First-principles data

CdSbGaS4 (I-4) by GGA-PBEsol → energy of formation -0.38 eV/atom
RhAg2Cu2Al5 (Cm) by GGA-PBEsol (remark: doubtful: it includes the strain energy of another functional's geometry) → energy of formation -0.29 eV/atom
Be3PbS2Se2 (R3m) by PET-OMat-S (machine-learned potential) → energy of formation -0.69 eV/atom
InAlO3 (P63/mmc) by r²SCAN → energy of formation -2.56 eV/atom
VNbN2 (P63/mmc) by AM05 (remark: doubtful: it includes the strain energy of another functional's geometry) → energy of formation -1.16 eV/atom
W2SeS3, 2D form by GGA-PBEsol → energy of formation -0.86 eV/atom
B2NAs (R3m) by PET-MAD-S 1.6 (machine-learned potential) → energy of formation 0.08 eV/atom
Mg4Zr2SiGeN8 (P1) by SevenNet-l3i5 (machine-learned potential) → energy of formation -0.99 eV/atom